| formula | space group | system | method | remark | result |
|---|---|---|---|---|---|
| La2Zr3Zn2 (11-20) surface | R3m | 10.2 Å thick layer | PBEsol | - | E_surf 1.22 J/m² |
| Mg2NiSi (10-10) surface | P63/mmc | 10.6 Å thick layer | HSE06 | - | work function Φ 3.47 eV |
| Be2Cd2Zn3S7 | Cm | Ga atom occupying a Zn lattice site (site 3 of 3), site fraction 1/6 | r2SCAN | - | lattice parameter a 12.51 Å; unit-cell parameter b 3.776 Å; cell length c 11.70 Å; mean dopant–neighbour distance over the 4 closest atoms 2.452 Å; volume change per atom 1.440 % |
| NbW3S3Se5 | P3m1 | neutral S vacancy defect (site 1 of 3), 36-site supercell | r2SCAN | - | DOS within ~0.4 eV of EF 0.283 states/eV per atom |
| TaNb4Cu4Si4 | I4/m | Zn atom occupying a Cu lattice site, site fraction 1/8 | SevenNet-l3i5 (machine-learned potential) | - | substitution energy 0.09 eV |
| AuCuSn2 | P-3m1 | neutral Sn vacancy defect (next to 6 Au), pure-element reservoirs, 36-atom supercell | r2SCAN | doubtful | formation energy E_f 0.99 eV |
| TaMoN | P4/nmm | Sb atom occupying a Ta lattice site, site fraction 1/8 | r2SCAN | doubtful | substitution energy 5.18 eV |
| LuSeH | P-6m2 | - | PET-OMAD-S (machine-learned potential) | - | cell volume per atom 15.0 A^3/atom |
| Na3BaCa2Sb2Bi | Amm2 | - | PET-OMAD-S+D3(BJ) (machine-learned potential) | - | cell volume per atom 28.6 A^3/atom |
| PbMnBr4 | P2/m | 2D slab, 2 ML | rVV10 | - | EA 4.48 eV |
| La4Hf3O12 | R-3 | - | r2SCAN | - | average electron effective mass 1.62 m0 |
| Mg2ZnO3 | C2/c | - | PBEsol | - | compression modulus 169 GPa |